DFT results

At the r²SCAN level, Y3NiPd2Tl3 in P-62m, No. 189 shows a volume per atom of 21.5 Å3/atom.
At the r²SCAN level, BiMg2AlO6 in R3 shows a shear modulus G of 92.5 GPa and an E of 233 GPa.
According to r2SCANh, Cs2NbOCl5 in I4mm has a calculated smallest direct gap of 3.29 eV, a crystallographic density D_x of 3.34 g cm⁻³ and an energy relative to the most stable decomposition products of -26 meV atom⁻¹.
At the PBE level, YNi5 in F-43m, No. 216 (no spin) shows a bulk modulus B_0 of 145 GPa.